First-principles data

formula, space group, case, functional, remark, highest zone-center phonon [cm⁻¹]
orthorhombic Ag2CuSn, "Pmn21, #31", -, PET-OMat-S (machine-learned potential), without LO-TO splitting, 160
CsVAs2Te7, C2, -, PET-OMat-S (machine-learned potential), without LO-TO splitting, 250
orthorhombic Fe5CoNi2, "Cmm2, #35", -, MACE-MPA-0 (machine-learned potential), without LO-TO splitting, 268
rhombohedral ScNbC2, "R-3m, #166", -, PET-OMat-S (machine-learned potential), without LO-TO splitting, 673
hexagonal TiNbAlC, "P-6m2, #187", -, PBE, without LO-TO splitting, 640
orthorhombic BN (boron nitride), "Fmm2, #42", "isolated sheet, number of layers: 4", rev-vdW-DF2, without LO-TO splitting, 1352
orthorhombic CoPd2Ni, "Pmm2, #25", -, PBEsol, without LO-TO splitting, 241
MnFeTe2, P-3m1, -, PBEsol, without LO-TO splitting, 205
orthorhombic ordered In0.6Al0.4As0.4Sb0.6, "Imm2, #44", -, PET-MAD-S 1.6 (machine-learned potential), without LO-TO splitting, 333
tetragonal RbZrFeAs2, "I-4m2, #119", -, PBEsol, without LO-TO splitting, 279
Pt2GeSi, Pmc21, -, PET-OMAD-S (machine-learned potential), without LO-TO splitting, 380
orthorhombic MnFeB2, "Pmn21, #31", -, MACE-MPA-0 (machine-learned potential), without LO-TO splitting, 710
AuAlC2N4, C2/m, -, PET-OMat-S (machine-learned potential), without LO-TO splitting, 2193
rhombohedral ZnSiN2 (zinc silicon nitride), "R3m, #160", -, PET-OMAD-S (machine-learned potential), without LO-TO splitting, 1009
monoclinic ordered Sb2S0.5SeTe1.5, "Cm, #8", -, PBE+D3(BJ), without LO-TO splitting, 212
tetragonal Zr3CN2, "I4/mmm, #139", -, PET-MAD-S 1.6 (machine-learned potential), without LO-TO splitting, 532
monoclinic HfSnS2Se2, "P2/m, #10", -, PBE+D3(BJ), without LO-TO splitting, 305
rhombohedral ordered Mg0.4Hg0.2Zn0.4Te, "R3m, #160", -, PET-OMat-S (machine-learned potential), without LO-TO splitting, 269
tetragonal Ta2Ga3, "P4/m, #83", -, PBEsol, without LO-TO splitting, 243
orthorhombic ordered InP0.4Sb0.6, "Imm2, #44", -, PET-MAD-S 1.6 (machine-learned potential), without LO-TO splitting, 312
hexagonal TaSiC2, "P63mc, #186", -, PBE, without LO-TO splitting, 714
tetragonal Ga2AlPAs2, "I-4m2, #119", -, PBEsol, without LO-TO splitting, 387
Zn4SSeTe2, P3m1, -, PBEsol, without LO-TO splitting, 310
Ta2NbC3, Immm, -, PBEsol, without LO-TO splitting, 644
rhombohedral GeBiSbTe4, "R3m, #160", -, rVV10, without LO-TO splitting, 162
monoclinic ordered In0.5Ga0.5Se, "Pm, #6", -, SevenNet-l3i5+D3(BJ) (machine-learned potential), without LO-TO splitting, 261
orthorhombic RuNbO4, "Cmmm, #65", -, PBEsol, without LO-TO splitting, 691
TiMoP2, Imm2, -, PBE, without LO-TO splitting, 405
Fe2CoPd, P4/mmm, -, SevenNet-l3i5 (machine-learned potential), doubtful: it relaxed to a cell whose proportions differ from the given one's by over 8%; without LO-TO splitting, 217
tetragonal CoPtNi, "I4mm, #107", -, PET-OMat-S (machine-learned potential), without LO-TO splitting, 257
monoclinic RuCoGeSi, "P21, #4", -, MACE-MPA-0 (machine-learned potential), without LO-TO splitting, 411
orthorhombic AuCuSn8, "C222, #21", -, PBEsol, without LO-TO splitting, 156